{"compound": "Ir3RhCo6", "space_group": "P3m1", "method": "HSE06", "remark": "doubtful: the cell isn't fully relaxed", "net spin moment [Bohr magnetons per atom]": 1.5}
{"compound": "C10H12Br2CuN4O2", "space_group": "P-1", "method": "rVV10", "remark": "without LO-TO splitting", "highest-frequency Γ mode without LO–TO splitting [cm^-1]": 3132}
{"compound": "C2H8ClNOGe", "space_group": "P-1", "system": "at 3 GPa", "method": "r²SCAN+D3(BJ)", "atomic volume [Å³/atom]": 9}
{"compound": "PbZn7O8", "space_group": "P3m1", "method": "MACE-MPA-0+D3(BJ) (machine-learned potential)", "atomic volume [Å³/atom]": 13}
{"compound": "Pt8Sn", "space_group": "I4/mmm", "method": "LDA", "DOS near EF (about ±0.2 eV) [states/eV per atom]": 1.029}
{"compound": "TlBiS2", "space_group": "R3m", "method": "r2SCAN", "stiffness matrix element C33 [GPa]": 59.95, "stiffness matrix element C44 [GPa]": 15.08, "ν (Hill average)": 0.297, "polycrystalline P-wave velocity [km s⁻¹]": 2.966, "polycrystalline transverse sound velocity [km s⁻¹]": 1.593, "ΘD (elastic) [K]": 175.3}
{"compound": "Pt5Ag3", "space_group": "Amm2", "system": "+1% biaxial strain in the (001) plane, other dimensions held", "method": "r2SCAN", "DOS near EF (about ±0.2 eV) [states/eV per atom]": 0.774, "E_strain [meV per atom]": 4.360, "average in-plane stress (tensile positive) [GPa]": 4.238}
{"compound": "C12H11Cl3CoN6", "space_group": "P-1", "system": "at 3 GPa", "method": "LDA", "maximum local spin moment [μ_B]": 2.277}